Within DFT (PBEsol), Co5SiB2 (space group I4/mcm) (remark: the magnetic order is undecided) is found to have a maximum atomic magnetic moment μ_max of 0.78 Bohr magnetons, a saturation magnetisation μ_0M_s of 0.00 T, an absolute spin polarisation at the Fermi level of 0.00 % and an energy of the lowest non-ferromagnetic order relative to the ferromagnetic state of -2 meV per magnetic atom.
ScTaGe (space group P4/nmm) was studied in r2SCAN+rVV10, where its maximum atomic magnetic moment μ_max equals 0.25 Bohr magnetons, its saturation magnetisation μ_0M_s equals 0.12 T, its absolute spin polarisation at the Fermi level equals 23 % and its energy of the lowest non-ferromagnetic order relative to the ferromagnetic state equals 7 meV per magnetic atom.